{"compound": "CH2CCH2 adsorbed on Ru(10-11)", "method": "detailed balance with unit sticking on r²SCAN+rVV10//rev-vdW-DF2", "remark": "the same calculation in rev-vdW-DF2 missed its lab check on binding energies", "log10 of the desorption rate constant in s⁻¹ (200 °C)": -17.3, "log10 of the desorption rate constant in s⁻¹ (300 °C)": -11.1, "log10 of the desorption rate constant in s⁻¹ (400 °C)": -6.9}
{"compound": "F* on Al-terminated Al₃Ti(110) (* = surface-bound atom)", "method": "detailed balance with unit sticking on RPBE//rev-vdW-DF2", "remark": "the same calculation in rev-vdW-DF2 missed its lab check on binding energies", "log10 of the desorption rate constant in s⁻¹ (200 °C)": -37.4, "log10 of the desorption rate constant in s⁻¹ (300 °C)": -28.3, "log10 of the desorption rate constant in s⁻¹ (400 °C)": -22.0}
{"compound": "AlBr adsorbed on Al-terminated Al3Ta(110)", "method": "detailed balance with unit sticking on r²SCAN+rVV10//rev-vdW-DF2", "remark": "the same calculation in rev-vdW-DF2 missed its lab check on binding energies; the surface itself rearranges; some starts fell apart, so it may be short-lived", "log10 of the desorption rate constant in s⁻¹ (200 °C)": -3.0, "log10 of the desorption rate constant in s⁻¹ (300 °C)": 0.3, "log10 of the desorption rate constant in s⁻¹ (400 °C)": 2.6}
{"compound": "atomic I adsorbed on N-terminated ε-TaN(10-11)", "method": "detailed balance with unit sticking on r²SCAN+rVV10//rev-vdW-DF2", "remark": "the same calculation in rev-vdW-DF2 missed its lab check on binding energies", "log10 of the desorption rate constant in s⁻¹ (200 °C)": -28.0, "log10 of the desorption rate constant in s⁻¹ (300 °C)": -20.7, "log10 of the desorption rate constant in s⁻¹ (400 °C)": -15.6}
{"compound": "CO on (010)-oriented ScSi with a mixed Sc/Si terminating layer (crystal axes chosen so that c < a < b)", "method": "detailed balance with unit sticking on rev-vdW-DF2", "remark": "this method missed its lab check on binding energies; the program warned about an electronic state", "log10 of the desorption rate constant in s⁻¹ (200 °C)": -1.0, "log10 of the desorption rate constant in s⁻¹ (300 °C)": 1.9, "log10 of the desorption rate constant in s⁻¹ (400 °C)": 4.0}
{"compound": "SiCl₃N(CH₃)₂/CoSi₂(111) (Si-terminated)", "method": "detailed balance with unit sticking on r²SCAN+rVV10//rev-vdW-DF2", "remark": "the same calculation in rev-vdW-DF2 missed its lab check on binding energies", "log10 of the desorption rate constant in s⁻¹ (200 °C)": 11.2, "log10 of the desorption rate constant in s⁻¹ (300 °C)": 12.2, "log10 of the desorption rate constant in s⁻¹ (400 °C)": 13.0}
{"compound": "CH₂CHOH on Ir(111)", "method": "detailed balance with unit sticking on rev-vdW-DF2", "remark": "this method missed its lab check on binding energies", "log10 of the desorption rate constant in s⁻¹ (200 °C)": 2.7, "log10 of the desorption rate constant in s⁻¹ (300 °C)": 5.4, "log10 of the desorption rate constant in s⁻¹ (400 °C)": 7.3}
{"compound": "CO2 adsorbed on Al/Sc-terminated Al3Sc(111)", "method": "detailed balance with unit sticking on optB88-vdW//rev-vdW-DF2", "remark": "the same calculation in rev-vdW-DF2 missed its lab check on binding energies", "log10 of the desorption rate constant in s⁻¹ (200 °C)": 2.6, "log10 of the desorption rate constant in s⁻¹ (300 °C)": 5.1, "log10 of the desorption rate constant in s⁻¹ (400 °C)": 6.8}
{"compound": "CH₃CHCH₂/TaSi₂(101̄2) (Si-terminated)", "method": "detailed balance with unit sticking on r²SCAN+rVV10//rev-vdW-DF2", "remark": "the same calculation in rev-vdW-DF2 missed its lab check on binding energies", "log10 of the desorption rate constant in s⁻¹ (200 °C)": 5.4, "log10 of the desorption rate constant in s⁻¹ (300 °C)": 7.6, "log10 of the desorption rate constant in s⁻¹ (400 °C)": 9.1}
{"compound": "CHCCHO on Cu(111)", "method": "detailed balance with unit sticking on rev-vdW-DF2", "remark": "this method missed its lab check on binding energies", "log10 of the desorption rate constant in s⁻¹ (200 °C)": -0.1, "log10 of the desorption rate constant in s⁻¹ (300 °C)": 3.1, "log10 of the desorption rate constant in s⁻¹ (400 °C)": 5.3}
{"compound": "Rh(211) with adsorbed cyclo-C(CH₂CH₃)CH₂CH₂CH₂CH", "method": "detailed balance with unit sticking on rev-vdW-DF2", "remark": "this method missed its lab check on binding energies", "log10 of the desorption rate constant in s⁻¹ (200 °C)": -3.8, "log10 of the desorption rate constant in s⁻¹ (300 °C)": 0.0, "log10 of the desorption rate constant in s⁻¹ (400 °C)": 2.6}
{"compound": "TiI3 adsorbed on Si-terminated TiSi(210) (axes b < c < a)", "method": "detailed balance with unit sticking on rev-vdW-DF2", "remark": "this method missed its lab check on binding energies", "log10 of the desorption rate constant in s⁻¹ (200 °C)": -21.2, "log10 of the desorption rate constant in s⁻¹ (300 °C)": -14.4, "log10 of the desorption rate constant in s⁻¹ (400 °C)": -9.6}